[r²SCAN] interstitial O near the interface of amorphous HfO2 on amorphous In2O3, 1.1 Å into the amorphous In2O3 from interface 2, bonded to 2 In + 1 O at charge +2, bonded to 1 Hf + 3 In at charge -2 (remark: one site in one model; shallow levels aren't counted; includes a wider rearrangement of the stack; the defect moves or rebonds away from this site; its depth differs with its charge): stable charge with the Fermi level at the VBM of amorphous In2O3 = 2 e, stable charge with the Fermi level at the CBM of amorphous In2O3 = -2 e